Calculated properties

compound, space group, method, result
LaNiCu2, R3m, r²SCAN, resistivity–mean free path product along the worst axis 28.4 ×10⁻¹⁶ Ω m²
CaCu2P2, I4/mmm, r²SCAN, resistivity–mean free path product along the worst axis 33.8 ×10⁻¹⁶ Ω m²
ScTiAl2, P4/mmm, r²SCAN, resistivity–mean free path product along the worst axis 33.9 ×10⁻¹⁶ Ω m²
MgAgAl4, C2/m, r²SCAN, resistivity–mean free path product along the worst axis 9.77 ×10⁻¹⁶ Ω m²
In4Sn5Bi, P4/mmm, r²SCAN, resistivity–mean free path product along the worst axis 12.9 ×10⁻¹⁶ Ω m²
Hf6C5O, C2/m, r²SCAN, resistivity–mean free path product along the worst axis 16.7 ×10⁻¹⁶ Ω m²
YAu8In2, C2/m, r²SCAN, resistivity–mean free path product along the worst axis 21.5 ×10⁻¹⁶ Ω m²
CaCoNiAs2, I-4m2, r²SCAN, resistivity–mean free path product along the worst axis 18.8 ×10⁻¹⁶ Ω m²; degree of spin polarization of the current 44 %
Mg5Tl2, Ibam, r²SCAN, resistivity–mean free path product along the worst axis 17.5 ×10⁻¹⁶ Ω m²
La4InGe, P21/m, r²SCAN, resistivity–mean free path product along the worst axis 55.6 ×10⁻¹⁶ Ω m²; degree of spin polarization of the current 7 %
Cr2Pt9Ga, P4/mmm, r²SCAN, resistivity–mean free path product along the worst axis 15.9 ×10⁻¹⁶ Ω m²; degree of spin polarization of the current 4 %
Y3Cu2Si4, C2/m, r²SCAN, resistivity–mean free path product along the worst axis 27.8 ×10⁻¹⁶ Ω m²